DFT results

CoSi2(111) without adsorbates, its outer trilayer consisting of one Co plane between two Si planes, surface Co atom (bonded to 7 Si, and to N of the adsorbate; 0.4 Å below the adsorbate-free surface's top heavy atom) beside intact adsorbed benzotriazole, surface coverage 0.91 nm⁻² by RPBE ΔSCF on r2SCAN+rVV10 geometries (remark: its lab check passed, but had no case like this; its calibration, in a metal, may not carry over) -> Co 2p3/2 core-level binding energy relative to EF (calibrated against one experimental peak) 778.65 eV
bare Co(0001), surface Co atom (bonded to 9 Co, and to Si of the adsorbate; level with the adsorbate-free surface's top heavy atom; one of 2 alike) beside the adsorbed product of the step SiH2Cl* → SiH2* + Cl* (earlier: SiH2Cl2 dissociates at its bond to Cl), coverage 1.19 per nm² by RPBE ΔSCF on r2SCAN+rVV10 geometries (remark: its lab check passed, but had no case like this; its calibration, in a metal, may not carry over; the product may have lower forms; about the mean of a spin-split line) -> Co 2p3/2 core-level binding energy relative to EF (calibrated against one experimental peak) 778.21 eV
hydroxylated α-cristobalite SiO2(101) (single silanols, 4.9 OH/nm²), Co atom (in CHCoO2; bonded to 2 O and C, and to 2 O of the surface) of the adsorbed product of the step O-Co(C5H5)* + HCOOH → O-Co(O2CH)* + CpH (earlier: CoCp2 binds at O-H and loses Cp as CpH), surface coverage 0.61 nm⁻² by r2SCAN ΔSCF on r2SCAN+rVV10 geometries (remark: its lab check passed, but had no case like this; its calibration, in a metal, may not carry over; the product may have lower forms; less sure, as electrons probably drifted into a level that the hole pulls down; about the mean of a spin-split line; functionals disagree widely; less sure for a transition metal in a compound) -> BE(Co 2p3/2) relative to E_vac of the surface prior to adsorption (single-line experimental calibration) 787.73 eV